First-principles data

- amorphous In-Zn mixed oxide with a molar In-to-Zn ratio of 1:5, In atom (bonded to 5 O; 2.97 Å from the defect) at interstitial H (charge -1; as H on metal; nearest metals Zn at 1.7 Å, Zn at 1.7 Å, In at 2.7 Å, In at 3.0 Å and Zn at 3.0 Å): DFT (r2SCAN) (remark: such values missed their lab check, which had only other elements; a learned potential made the glass; usually not the lowest form at this charge) ¹¹⁵In NMR quadrupolar coupling parameter C_Q 248 MHz, EFG tensor asymmetry 0.60
- free-standing (110) slab of tetragonal (P42/nmc) HfO₂ with 4 cation layers, indices based on a 3.6 × 3.6 × 5.2 Å unit cell, F substituted for 2 O per 26 Å² on each face, 2 F per O removed: r2SCAN+rVV10 (remark: not checked against measurements; the film left that phase as it relaxed, and what it became depends on the search; the k-mesh can miss a band edge) ionization energy averaged over both surfaces 7.71 eV, electron affinity E_vac − E_C (avg. of both sides) 2.94 eV, calculated band gap (counting any surface states) 4.8 eV
- SiH₂Cl₂ on the 2×1 Si(100) surface, each dimer half NH₂- and half H-terminated, with the NH₂ ends all on one side of the row, non-dissociative adsorption, θ = 0.85 nm⁻²: r2SCAN+rVV10 (remark: not checked against measurements; at best metastable, as a reacted form is lower in r2SCAN+rVV10) energy of adsorption, negative when adsorption is favorable -0.48 eV
- cubic platinum dialuminide (space group Fm3̄m), V_Pt–O complex, Pt vacancy creation plus O insertion beside 3 Al, chemical potentials set by O₂ gas and pure platinum: DFT (r2SCAN) (remark: not checked against measurements) solution energy E_sol excluding zero-point energy -0.26 eV, zero-point-corrected energy of solution ΔE_sol -0.24 eV